{"formula": "a-InGaZnO4 cooled at a rate of 270 × 10¹² K/s", "case": "O atom (neighbours Ga at 1.79 Å (which has 4 O), Zn at 1.91 Å (4 O), Zn at 1.92 Å (4 O); 2.41 Å from the defect) at interstitial H (charge 0; as H on metal; nearest metals Zn at 1.8 Å, Zn at 2.0 Å, In at 2.3 Å, Ga at 2.7 Å and Ga at 3.1 Å)", "xc": "r2SCAN", "remark": "a learned potential made the glass; this form is never the stable one in HSE06", "net s spin on the atom (in its PAW sphere) [electrons]": 0.004, "net p spin on the atom (in its PAW sphere) [electrons]": 0.077}
{"formula": "gas-phase proton-transfer reaction AlCl3 + HCOOH → Al(HCOO)Cl2 + HCl", "xc": "transition-state theory with Eckart tunneling on ωB97M-V//ωB97X-D3(BJ)", "remark": "this method missed its lab check on rates; overstated, as the saddle lies below the reactants", "log10 of the rate constant in cm³ molecule⁻¹ s⁻¹ (100 °C, high-pressure limit)": -10.1, "log10 of the rate constant in cm³ molecule⁻¹ s⁻¹ (200 °C, high-pressure limit)": -10.8, "log10 of the rate constant in cm³ molecule⁻¹ s⁻¹ (300 °C, high-pressure limit)": -11.3, "log10 of the rate constant in cm³ molecule⁻¹ s⁻¹ (400 °C, high-pressure limit)": -11.6}
{"formula": "isolated system of one neutral nickel atom and one neutral indium atom", "case": "lowest-energy electronic state found", "xc": "scalar-relativistic r2SCAN", "highest occupied orbital energy (0.3 Å apart) [eV]": -3.44, "highest occupied orbital energy (0.35 Å apart) [eV]": -3.28, "highest occupied orbital energy (0.4 Å apart) [eV]": -6.27, "highest occupied orbital energy (0.45 Å apart) [eV]": -5.97, "highest occupied orbital energy (0.5 Å apart) [eV]": -5.18, "highest occupied orbital energy (0.6 Å apart) [eV]": -4.31}
{"formula": "an O vacancy near the interface of amorphous Al2O3 on amorphous InGaZnO4", "case": "1.5 Å into the amorphous InGaZnO4 from interface 1, total charge +1, reaction: H in the O vacancy → the vacancy + H on a nearby anion", "xc": "r2SCAN", "remark": "one path at one site in one model; not checked against measurements", "forward barrier [eV]": 1.41, "reverse barrier [eV]": 1.03, "reaction energy (final less initial state) [eV]": 0.38}